First-principles data

hydroxylated m-ZrO2(-111) with 4.5 bridging OH/nm², reaction O-H* + Mo(cht)(CO)3 → O-Mo(CO)3(cht·H)* (Mo(cht)(CO)3 = tricarbonyl(cycloheptatriene)molybdenum), 1.33 nm² cell, gas at 10 Pa
functional: transition-state theory on ωB97M-V//r²SCAN+rVV10
remark: r2SCAN+rVV10 missed its lab check on sticking probabilities; a lower, reacted state exists; includes a rearrangement of the surface
Arrhenius activation energy of the reaction from the adsorbed state at 250 °C: 1.04 eV
log10 of the first-order rate constant for reaction of the adsorbed species, in s⁻¹, at 250 °C: 2.2
log10 of the forward turnover frequency in s⁻¹ at 250 °C, neglecting the reverse reaction: -2.0

O-precovered Mo(110) (θ = 0.5 ML, threefold hollows, 2×1 structure), reaction Ru(EtCp)2 → C14H17Ru* + H* (by C-H scission, on the surface's metal atoms; Ru(EtCp)2 = bis(ethylcyclopentadienyl)ruthenium) at a full inhibitor layer of butanethiol (bound by BuSH → C4H9S* + ½ H2; 5.0 per nm²), less one molecule per cell,, 1.82 nm² cell, gas at 10 Pa
functional: transition-state theory on r²SCAN+rVV10
remark: not checked against measurements; an unconfirmed saddle; the reference layer relaxed to a lower form; with estimated vibrations
Arrhenius activation energy of the reaction from the adsorbed state at 250 °C: 2.07 eV
log10(A / s⁻¹) for the reaction from the adsorbed state at 250 °C: 13.5
log10 of the first-order rate constant for reaction of the adsorbed species, in s⁻¹, at 250 °C: -6.4
lg of the reactive collision probability at the surface at 250 °C: -19.9

bare W(110) surface, reaction Hf(MeCp)2Me2 → C14H19Hf* + H* (by C-H scission; Hf(MeCp)2Me2 = dimethylbis(methylcyclopentadienyl)hafnium) at a full inhibitor layer of acetic acid (bound by AcOH → C2H3O2* + ½ H2; 7.4 per nm²), less one molecule per cell,, 1.48 nm² cell, gas at 10 Pa
functional: transition-state theory on r²SCAN+rVV10
remark: not checked against measurements; its electronic state is in doubt; with estimated vibrations
Arrhenius activation energy of the reaction from the adsorbed state at 250 °C: 2.24 eV
log10(A / s⁻¹) for the reaction from the adsorbed state at 250 °C: 11.3
log10 of the first-order rate constant for reaction of the adsorbed species, in s⁻¹, at 250 °C: -10.3

bare CoSi2(111), ending in a Si-Co-Si trilayer, reaction HfCl4 → HfCl3* + Cl* at a full inhibitor layer of (dimethylamino)trimethylsilane (bound by SiMe3(NMe2) → SiC5H14N* + H*; 2.7 per nm²), 1.10 nm² cell, gas at 10 Pa
functional: transition-state theory on r²SCAN+rVV10
remark: not checked against measurements; a surface atom is drawn up, over an unknown barrier; from a constrained structure, not a true saddle; the top may be a constrained point on the way into the layer; with estimated vibrations
Arrhenius activation energy of the reaction from the adsorbed state at 250 °C: 1.51 eV
log10(A / s⁻¹) for the reaction from the adsorbed state at 250 °C: 12.1
log10 of the first-order rate constant for reaction of the adsorbed species, in s⁻¹, at 250 °C: -2.5
log10 kr (reverse reaction, kr in s⁻¹) at 250 °C: 0.4
log10 of the forward turnover frequency in s⁻¹ at 250 °C, neglecting the reverse reaction: -12.4

Cu2O(100) with 5.6 bridging OH per nm² (a model of copper's native oxide), carrying the product of O-H* + Mo(MeCp)(CO)2(NO) → O-Mo(CO)2(NO)* + MeCpH, reaction Mo(CO)2(NO)* + H2 → MoH(CO)2(NO)* + H* (with that H on an atom that held the fragment), 1.43 nm² cell, gas at 10 Pa
functional: transition-state theory on r²SCAN+rVV10
remark: not checked against measurements
Arrhenius activation energy of the reaction from the adsorbed state at 250 °C: 0.98 eV
log10(A / s⁻¹) for the reaction from the adsorbed state at 250 °C: 12.7
log10 of the first-order rate constant for reaction of the adsorbed species, in s⁻¹, at 250 °C: 3.3
log10 kr (reverse reaction, kr in s⁻¹) at 250 °C: 1.0
log10 of the forward turnover frequency in s⁻¹ at 250 °C, neglecting the reverse reaction: -6.8

amorphous SiO2 surface with an OH density of 4.1 nm⁻², reaction [C10H22Si]H* + RuO4 → [C10H22Si]ORuO2(OH)* at a full inhibitor layer of (dimethylamino)dimethyl(octyl)silane (bound by SiMe2(nOct)(NMe2) + H* → SiC10H23* + C2H7N; 2.8 per nm²), 1.45 nm² cell, gas at 10 Pa
functional: transition-state theory on rev-vdW-DF2//r²SCAN+rVV10
remark: not checked against measurements; one patch of a glass that a learned potential made; the reference layer relaxed to a lower form; the slab has a lower form; with estimated vibrations
Arrhenius activation energy of the reaction from the adsorbed state at 250 °C: 0.90 eV
log10 of the first-order rate constant for reaction of the adsorbed species, in s⁻¹, at 250 °C: 3.7
log10 kr (reverse reaction, kr in s⁻¹) at 250 °C: -0.2
lg of the reactive collision probability at the surface at 250 °C: -8.4

dimerized Ge(100)-(2×1) surface saturated with one H atom per dimer atom, reaction Ge-H* + Si2H6 → Ge-SiH2(SiH3)* + H2, 1.28 nm² cell, gas at 10 Pa
functional: transition-state theory on r²SCAN+rVV10
remark: this method missed its lab check on sticking probabilities; other bonds change too
Arrhenius activation energy of the reaction from the adsorbed state at 250 °C: 1.82 eV
log10(A / s⁻¹) for the reaction from the adsorbed state at 250 °C: 13.2
log10 of the first-order rate constant for reaction of the adsorbed species, in s⁻¹, at 250 °C: -4.4
log10 kr (reverse reaction, kr in s⁻¹) at 250 °C: -8.0
lg of the reactive collision probability at the surface at 250 °C: -17.3

bare Cu(111), reaction Ru(tmm)(CO)3 → Ru(tmm)(CO)2* + CO* (Ru(tmm)(CO)3 = tricarbonyl(trimethylenemethane)ruthenium) at a full inhibitor layer of ethanol (bound by EtOH → C2H5O* + ½ H2; 4.7 per nm²), 1.48 nm² cell, gas at 10 Pa
functional: transition-state theory on optB88-vdW//r²SCAN+rVV10
remark: not checked against measurements; the inhibitors move aside, over an unknown barrier; the top may be a constrained point on the way into the layer; with estimated vibrations
Arrhenius activation energy of the reaction from the adsorbed state at 250 °C: 1.51 eV
log10 of the first-order rate constant for reaction of the adsorbed species, in s⁻¹, at 250 °C: -1.9
log10 kr (reverse reaction, kr in s⁻¹) at 250 °C: 7.0
log10 of the forward turnover frequency in s⁻¹ at 250 °C, neglecting the reverse reaction: -11.7

Si(100)-(2×1), with one H on each dimer atom, carrying the product of Si-H* + Ru(tmm)(CO)3 → Si-Ru(CO)3(tmm·H)*, reaction Ru(CO)3(tmm·H)* + H2 → RuH(CO)3* + tmm·H2, 1.18 nm² cell, gas at 10 Pa
functional: transition-state theory on optB88-vdW//r²SCAN+rVV10
remark: not checked against measurements; the precursor's own reaction is doubtful
Arrhenius activation energy of the reaction from the adsorbed state at 250 °C: 1.19 eV
log10 of the first-order rate constant for reaction of the adsorbed species, in s⁻¹, at 250 °C: -1.2
log10 kr (reverse reaction, kr in s⁻¹) at 250 °C: -0.2
Arrhenius activation energy for product desorption into the gas phase at 250 °C: 0.98 eV
log10 of the desorption rate constant of the gaseous product in s⁻¹ at 250 °C: 8.3
lg of the reactive collision probability at the surface at 250 °C: -13.4

aminated m-HfO2(001) with 3.8 bridging NH2/nm² and 3.8 bridging OH/nm², reaction O-H* + HfCl4 → O-HfCl3* + HCl, 1.06 nm² cell, gas at 10 Pa
functional: transition-state theory on rev-vdW-DF2//r²SCAN+rVV10
remark: this method missed its lab check on sticking probabilities; the slab has a lower form
Arrhenius activation energy of the reaction from the adsorbed state at 250 °C: 0.99 eV
log10 of the first-order rate constant for reaction of the adsorbed species, in s⁻¹, at 250 °C: 3.1
log10 kr (reverse reaction, kr in s⁻¹) at 250 °C: 2.6
lg of the reactive collision probability at the surface at 250 °C: 0.0

amorphous Al2O3 with 7.2 OH per nm², reaction C4H11O3Si* + H2 → Si(nBu)(OH)3 + H* at a full inhibitor layer of butyltrihydroxysilane (bound by Si(nBu)(OH)3 + OH* → SiC4H11O3* + H2O; 3.6 per nm²), 1.11 nm² cell, gas at 10 Pa
functional: transition-state theory on optB88-vdW//r²SCAN+rVV10
remark: r2SCAN+rVV10 missed its lab check on layers' densities and losses; one patch of a glass that a learned potential made; the slab has a lower form
Arrhenius activation energy of the reaction from the adsorbed state at 250 °C: 2.25 eV
log10 of the first-order rate constant for reaction of the adsorbed species, in s⁻¹, at 250 °C: -12.8
log10 kr (reverse reaction, kr in s⁻¹) at 250 °C: 7.6
Arrhenius activation energy for product desorption into the gas phase at 250 °C: 1.39 eV
log10 of the desorption rate constant of the gaseous product in s⁻¹ at 250 °C: 7.1
lg of the reactive collision probability at the surface at 250 °C: -26.0

bare TiN(100), reaction Co(CO)3(NO) → O* + C3CoNO3* at a full inhibitor layer of aniline (bound by aniline → C6H6N* + ½ H2; 4.5 per nm²), 1.78 nm² cell, gas at 10 Pa
functional: transition-state theory on r²SCAN+rVV10
remark: not checked against measurements; with estimated vibrations
Arrhenius activation energy of the reaction from the adsorbed state at 250 °C: 1.91 eV
log10(A / s⁻¹) for the reaction from the adsorbed state at 250 °C: 10.6
log10 of the first-order rate constant for reaction of the adsorbed species, in s⁻¹, at 250 °C: -7.8
log10 kr (reverse reaction, kr in s⁻¹) at 250 °C: -6.7
lg of the reactive collision probability at the surface at 250 °C: -22.7

bare Ru(0001), reaction Ru(tmm)(CO)3 → Ru(tmm)(CO)2* + CO* (Ru(tmm)(CO)3 = tricarbonyl(trimethylenemethane)ruthenium) at a full inhibitor layer of butylsilane (bound by SiH3(nBu) → SiC4H10* + H2; 6.3 per nm²), less one molecule per cell,, 1.57 nm² cell, gas at 10 Pa
functional: transition-state theory on r²SCAN+rVV10
remark: not checked against measurements; a higher saddle may lie on the way; a spectator ligand has slipped on or left its metal; from a constrained structure, not a true saddle; other bonds change too; the inhibitors move aside, over an unknown barrier; the reference layer relaxed to a lower form; with estimated vibrations
Arrhenius activation energy of the reaction from the adsorbed state at 250 °C: 2.54 eV
log10(A / s⁻¹) for the reaction from the adsorbed state at 250 °C: 12.5
log10 of the first-order rate constant for reaction of the adsorbed species, in s⁻¹, at 250 °C: -12.0
log10 kr (reverse reaction, kr in s⁻¹) at 250 °C: 10.1
log10 of the forward turnover frequency in s⁻¹ at 250 °C, neglecting the reverse reaction: -22.5

β-Si3N4(0001) with 6.0 OH and 6.0 NH per nm², carrying the product of O-H* + Ru(dmpd)2 → O-Ru(dmpd)* + Hdmpd, reaction Ru(dmpd)* + H2 → RuH* + Hdmpd, 1.50 nm² cell, gas at 10 Pa
functional: transition-state theory on HSE06-D3(BJ)//r²SCAN+rVV10
remark: not checked against measurements; a spin crossing wasn't calculated; the precursor's own reaction is doubtful; the saddle may be that of another motion; the slab has a lower form
Arrhenius activation energy of the reaction from the adsorbed state at 250 °C: 0.45 eV
log10 of the first-order rate constant for reaction of the adsorbed species, in s⁻¹, at 250 °C: 9.6
log10 kr (reverse reaction, kr in s⁻¹) at 250 °C: 10.8
log10 of the forward turnover frequency in s⁻¹ at 250 °C, neglecting the reverse reaction: 0.9

bare Ir(111), reaction [C4H9S]* + HfCl4 → Cl* + [C4H9S]HfCl3 at a full inhibitor layer of butanethiol (bound by BuSH → C4H9S* + ½ H2; 5.7 per nm²), 1.59 nm² cell, gas at 10 Pa
functional: transition-state theory on optB88-vdW//r²SCAN+rVV10
remark: not checked against measurements; from a constrained structure, not a true saddle; the top may be a constrained point on the way into the layer; with estimated vibrations
Arrhenius activation energy of the reaction from the adsorbed state at 250 °C: 2.98 eV
log10 of the first-order rate constant for reaction of the adsorbed species, in s⁻¹, at 250 °C: -16.1
log10 kr (reverse reaction, kr in s⁻¹) at 250 °C: -3.9
lg of the reactive collision probability at the surface at 250 °C: -29.9

amorphous TiO2 surface with an OH density of 4.1 nm⁻², reaction Ru(acac)2(CO)2 → Ru(acac)2(CO)* + CO (Ru(acac)2(CO)2 = bis(acetylacetonato)dicarbonylruthenium), 1.46 nm² cell, gas at 10 Pa
functional: transition-state theory on HSE06-D3(BJ)//r²SCAN+rVV10
remark: r2SCAN+rVV10 missed its lab check on sticking probabilities; a lower, reacted state exists; one patch of a glass that a learned potential made; with estimated vibrations
Arrhenius activation energy of the reaction from the adsorbed state at 250 °C: 1.39 eV
log10 of the first-order rate constant for reaction of the adsorbed species, in s⁻¹, at 250 °C: -0.1
log10 kr (reverse reaction, kr in s⁻¹) at 250 °C: 6.0
lg of the reactive collision probability at the surface at 250 °C: -7.4

disordered RuO2 layer on Ru(0001), with 3.8 OH per nm² (a model of ruthenium's native oxide), reaction O-H* + Ru(acac)3 → O-Ru(acac)2* + Hacac (Ru(acac)3 = tris(acetylacetonato)ruthenium), 1.57 nm² cell, gas at 10 Pa
functional: transition-state theory on rev-vdW-DF2//r²SCAN+rVV10
remark: this method missed its lab check on sticking probabilities; its electronic state is in doubt; one patch of a glass that a learned potential made
Arrhenius activation energy of the reaction from the adsorbed state at 250 °C: 1.19 eV
log10 of the first-order rate constant for reaction of the adsorbed species, in s⁻¹, at 250 °C: 1.6
log10 kr (reverse reaction, kr in s⁻¹) at 250 °C: 3.5
lg of the reactive collision probability at the surface at 250 °C: -7.2

clean (110)-oriented NiAl surface, reaction Ru(EtCp)2 → C14H17Ru* + H* (by C-H scission; Ru(EtCp)2 = bis(ethylcyclopentadienyl)ruthenium) at a full inhibitor layer of aniline (bound by aniline → C6H6N* + ½ H2; 4.3 per nm²), less one molecule per cell,, 0.92 nm² cell, gas at 10 Pa
functional: transition-state theory on optB88-vdW//r²SCAN+rVV10
remark: not checked against measurements; crowded by its periodic images; with estimated vibrations
Arrhenius activation energy of the reaction from the adsorbed state at 250 °C: 1.84 eV
log10 of the first-order rate constant for reaction of the adsorbed species, in s⁻¹, at 250 °C: -3.7